Computed values

| compound | system | functional | remark | result |
|---|---|---|---|---|
| gaseous RhCp(N2) | name: (cyclopentadienyl)(dinitrogen)rhodium | ωB97M-V//ωB97X-D3(BJ) | - | Rh 4d contribution to the orbital occupied by the extra electron at the optimized anion geometry 61 %; C 2p contribution to the orbital occupied by the extra electron at the optimized anion geometry 24 %; N 2p contribution to the orbital occupied by the extra electron at the optimized anion geometry 13 %; root-mean-square radius of the excess electron's orbital at the optimized anion geometry 1.9 Å |
| gaseous RhI3 | name: rhodium triiodide | ωB97M-V//ωB97X-D3(BJ) | a ground state's spin is unsure | Rh 4d contribution to the orbital occupied by the extra electron at the optimized anion geometry 67 %; I 5p contribution to the orbital occupied by the extra electron at the optimized anion geometry 33 %; root-mean-square radius of the excess electron's orbital at the optimized anion geometry 1.9 Å |
| gaseous RhMeCl | name: chloro(methyl)rhodium | ωB97M-V//ωB97X-D3(BJ) | - | Rh 4d contribution to the orbital occupied by the extra electron at the optimized anion geometry 57 %; Rh 5s contribution to the orbital occupied by the extra electron at the optimized anion geometry 26 %; C 2p contribution to the orbital occupied by the extra electron at the optimized anion geometry 13 %; root-mean-square radius of the excess electron's orbital at the optimized anion geometry 1.5 Å |
| gaseous RhBr(CO) | name: bromo(carbonyl)rhodium | ωB97M-V//ωB97X-D3(BJ) | - | Rh 4d contribution to the orbital occupied by the extra electron at the optimized anion geometry 54 %; Rh 5s contribution to the orbital occupied by the extra electron at the optimized anion geometry 37 %; root-mean-square radius of the excess electron's orbital at the optimized anion geometry 1.6 Å |
| gaseous Rh(OAc)3 | name: tris(acetato)rhodium | ωB97M-V//ωB97X-D3(BJ) | - | Rh 4d contribution to the orbital occupied by the extra electron at the optimized anion geometry 84 %; O 2p contribution to the orbital occupied by the extra electron at the optimized anion geometry 14 %; root-mean-square radius of the excess electron's orbital at the optimized anion geometry 1.3 Å |
| gaseous RhI2 | name: rhodium diiodide | ωB97M-V//ωB97X-D3(BJ) | - | Rh 4d contribution to the orbital occupied by the extra electron at the optimized anion geometry 62 %; Rh 5s contribution to the orbital occupied by the extra electron at the optimized anion geometry 23 %; I 5p contribution to the orbital occupied by the extra electron at the optimized anion geometry 13 %; root-mean-square radius of the excess electron's orbital at the optimized anion geometry 1.6 Å |